[r²SCAN] Nb4Ga2BC in P-31m: D_calc = 7.509 g/cm^3, mean NN distance = 2.351 Å, cell parameter a = 5.480 Å, c lattice constant = 13.62 Å, mean interatomic distance between carbon and its 6 nearest neighbouring atoms = 2.190 Å, mean interatomic distance between boron and its 6 nearest neighbouring atoms = 2.227 Å